Simulation summary

At the r2SCAN molecular dynamics level, a recoiling Al atom in AlAs (F-43m) (bonded to 4 As, 144-atom cell at 0 K, kicked along [1 1 0.17], 28° from pointing at a bonded neighbour, on a line that passes 0.5 Å from the Al atom 4.0 Å ahead) (remark: not checked against measurements; from the kinematics of one head-on collision with a free atom) shows a minimum H ion energy to give the threshold recoil (for any lasting damage) of 118 eV, a minimum He ion energy to give the threshold recoil (for any lasting damage) of 36.4 eV, a minimum B ion energy to give the threshold recoil (for any lasting damage) of 20.1 eV, a minimum F ion energy to give the threshold recoil (for any lasting damage) of 16.9 eV, a minimum Ar ion energy to give the threshold recoil (for any lasting damage) of 17.0 eV and a minimum As ion energy to give the threshold recoil (for any lasting damage) of 21.1 eV.